Simulation summary

Y6TaNbO14 in C2/m, -1.5% biaxial strain in the (010) plane
functional: SevenNet-l3i5+D3(BJ) (machine-learned potential)
volume: 13.1 Å³/atom